Calculated properties

MACE-MPA-0 (machine-learned potential) predicts that Pt2NiCu9 (space group P4/mmm) has a bulk modulus of 153 GPa.
Stillinger-Weber (force field) gives ZnHgS2 (space group Cm) a bulk modulus of 72 GPa.
SevenNet-0 (machine-learned potential) predicts that TiZrHfSiO<sub>8</sub> (space group P2, #3) has a bulk modulus of 182 GPa.
PBEsol predicts that PdNiGeSi (space group Pmm2) has a bulk modulus of 163 GPa.
PET-OMAD-S (machine-learned potential) gives ordered PdSeTe<sub>0.75</sub>S<sub>0.25</sub> (space group P1, #1) a bulk modulus of 87 GPa.
SevenNet-l3i5 (machine-learned potential) gives GaInScYN<sub>4</sub> (space group P2/m, #10) a bulk modulus of 189 GPa.
MACE-MPA-0 (machine-learned potential) gives ordered Ge<sub>1.5</sub>Sn<sub>0.5</sub>SiN<sub>4</sub> (space group C2, #5) a bulk modulus of 185 GPa.
SevenNet-0+D3(BJ) (machine-learned potential) gives K3RbNa4Te4 (space group P-43m) a bulk modulus of 15 GPa.
PET-OMAD-S (machine-learned potential) gives ordered GaAs<sub>0.2</sub>Sb<sub>0.8</sub> (space group R3m, #160) a bulk modulus of 51 GPa.
MACE-MPA-0 (machine-learned potential) gives ordered In<sub>0.4</sub>Al<sub>0.2</sub>Ga<sub>0.4</sub>As (space group P1, #1) a bulk modulus of 59 GPa.
MACE-MPA-0 (machine-learned potential) gives TaBi<sub>2</sub>SbO<sub>8</sub> (space group Immm, #71) a bulk modulus of 149 GPa.
GFN1-xTB (tight binding) gives ordered Hf<sub>0.2</sub>Ti<sub>0.8</sub>N (space group R-3m, #166) a bulk modulus of 224 GPa.
MACE-MPA-0 (machine-learned potential) predicts that Mn<sub>7</sub>VCN (space group P4/mmm, #123) has a bulk modulus of 135 GPa.
SevenNet-0 (machine-learned potential) predicts that Al<sub>4</sub>Ga<sub>2</sub>InYO<sub>12</sub> (space group R3, #146) has a bulk modulus of 191 GPa.
PET-OMAD-S (machine-learned potential) predicts that ordered In<sub>0.5</sub>Ga<sub>0.5</sub>AlS<sub>3</sub> (space group Cm, #8) has a bulk modulus of 66 GPa.
rigid-ion Morse (force field) gives SnZrGe<sub>2</sub>O<sub>8</sub> (space group C222, #21) a bulk modulus of 208 GPa.
PBE predicts that the vanadium iron boride VFeB<sub>2</sub> (space group Amm2, #38) has a bulk modulus of 265 GPa.
PBE+D3(BJ) predicts that brucite-type H<sub>2</sub>ZnO<sub>2</sub> has a bulk modulus of 58 GPa.
PET-MAD-S 1.6 (machine-learned potential) gives Ge<sub>2</sub>SnN<sub>4</sub> (space group R3m, #160) a bulk modulus of 212 GPa.
PET-OMat-S (machine-learned potential) predicts that the Fe-Co-Ni compound Fe<sub>3</sub>Co<sub>4</sub>Ni (space group Amm2, #38) has a bulk modulus of 61 GPa.
PBE gives InGa4As3Sb2 (space group Imm2) a bulk modulus of 51 GPa.
PBEsol gives the lithium magnesium mercury germanide Li<sub>4</sub>MgHg<sub>2</sub>Ge (space group R3m, #160) a bulk modulus of 42 GPa.
PET-OMat-S (machine-learned potential) gives the W-Ta-Mo compound W<sub>4</sub>TaMo<sub>3</sub> (space group Pm, #6) a bulk modulus of 258 GPa.
MACE-MPA-0+D3(BJ) (machine-learned potential) predicts that BiSbSeTe2 (space group C2/m) has a bulk modulus of 34 GPa.